| formula | system | theory | remark | result |
|---|---|---|---|---|
| pristine TiN(100) | reaction Hf(MeCp)2Me2 → Hf(MeCp)Me2* + MeCp* (Hf(MeCp)2Me2 = dimethylbis(methylcyclopentadienyl)hafnium), 1.78 nm² surface unit cell | r²SCAN+rVV10 | - | smallest of the 5 scissile hafnium–carbon bond distances at the transition state 2.38 Å; longest hafnium–carbon distance in the transition state among the 5 such bonds broken in the reaction 3.47 Å; lower bound on the saddle-point imaginary frequency 51 cm⁻¹ |
| bare W(110) | reaction [C2H5S]* + HfCl4 → Cl* + [C2H5S]HfCl3* at a full inhibitor layer of ethanethiol (bound by EtSH → C2H5S* + ½ H2; 6.1 per nm²), less one molecule per cell,, 1.48 nm² cell, gas at 10 Pa | transition-state theory on rev-vdW-DF2//r²SCAN+rVV10 | not checked against measurements; from a constrained structure, not a true saddle; the top may be a constrained point on the way into the layer; with estimated vibrations | log10[k(250 °C)/s⁻¹] for the adsorbed precursor state reacting 6.7 |
| (-111) facet of monoclinic HfO2 bearing 2.3 terminal and 2.3 bridging hydroxyl (OH) groups per square nanometer | reaction Hf(NEtMe)4 → Hf(NEtMe)3* + NEtMe* (with further changes of bonds; Hf(NEtMe)4 = tetrakis(ethylmethylamido)hafnium), 10 Pa gas pressure, 1.31 nm² cell | transition-state theory on optB88-vdW//r²SCAN+rVV10 | r2SCAN+rVV10 missed its lab check on sticking probabilities; crowded by its periodic images; other bonds change too; the product can fall back, so it assumes a further step that takes 1 s; with estimated vibrations | log₁₀ of the net reaction rate per surface site (s⁻¹) at 150 °C, side reactions ignored 4.0; log₁₀ of the net reaction rate per surface site (s⁻¹) at 250 °C, side reactions ignored 4.0; log₁₀ of the net reaction rate per surface site (s⁻¹) at 350 °C, side reactions ignored 2.5; log₁₀ of the net reaction rate per surface site (s⁻¹) at 450 °C, side reactions ignored 0.1 |
| clean (111) surface of copper | reaction [C6H6N]* + HfCp2Me2 → Me* + [C6H6N]Hf(C5H5)2Me (HfCp2Me2 = bis(cyclopentadienyl)dimethylhafnium) at a full inhibitor layer of aniline (bound by aniline → C6H6N* + ½ H2; 5.4 per nm²), 1.48 nm² surface unit cell | optB88-vdW//r²SCAN+rVV10 | not checked against measurements; a surface atom is drawn up, over an unknown barrier | reaction energy from the separated reactants to the adsorbed products -0.33 eV; E(separated products) − E(separated reactants) 1.34 eV |
| dried non-crystalline SiO2 featuring exposed, strained Si sites and free OH groups at an areal density of 1.4 nm⁻² | reaction [C2H6N]* + Ru(EtCp)2 → EtCp* + [C2H6N]Ru(EtCp) (Ru(EtCp)2 = bis(ethylcyclopentadienyl)ruthenium) at a full inhibitor layer of (dimethylamino)trimethylsilane (bound by SiMe3(NMe2) → SiC3H9* + C2H6N*; 0.7 per nm²), 1.45 nm² surface unit cell | HSE06-D3(BJ)//r²SCAN+rVV10 | not checked against measurements; one patch of a glass that a learned potential made; the slab has a lower form | reaction energy from the separated reactants to the adsorbed products 2.16 eV; E(separated products) − E(separated reactants) 3.13 eV |
| ruthenium (0001) with 100% of its fcc hollows filled by adsorbed H | reaction Hf(NEtMe)4 → Hf(NEtMe)3* + NEtMe* (Hf(NEtMe)4 = tetrakis(ethylmethylamido)hafnium), 1.01 nm² surface unit cell | RPBE//r²SCAN+rVV10 | not checked against measurements | ΔE, separated reactants → adsorbed products, annealed surface 2.77 eV |